Computed values

1. Ga6 Hf3 Mn2 in Pmmn, (011) surface: r2SCAN γ_surf 1.53 J/m²
2. Bi1 Ca1 Rh1 in Pnma: r2SCAN+rVV10 cell volume per atom 22.8 Å3/atom
3. Ca2 Mg1 Pd2 in Immm, (112) surface: PBEsol work function φ 3.28 eV
4. BaTe3 in P-421m: r2SCAN+rVV10 theoretical density 6.16 g/cc, energy above the lowest-energy combination of other phases -10 meV/atom, cohesive energy 3.52 eV/atom
5. B3 Nb1 V1 in Cmcm: r2SCAN formation energy per atom -0.82 eV/atom
6. Ge1 Hf1 Pt1 in Pnma: r2SCAN magnetic moment 0.00 μB/atom
7. Ag2 Cd1 Se3 Si1 Te1 in Pc: HSE06 cell volume per atom 27.4 Å3/atom
8. O1 Sc2 Sn2 Sr2 in I4/mmm: r2SCAN theoretical density 4.87 g/cc, energy above the lowest-energy combination of other phases -38 meV/atom, cohesive energy 4.54 eV/atom, DOS(EF) 0.05 per eV per atom